Br<sub>3</sub>Sc<sub>2</sub> (space group C2/m) (non-spin-polarized) was studied in r2SCAN+D4, where its ρ<sub>calc</sub> equals 3.86 g/cm3.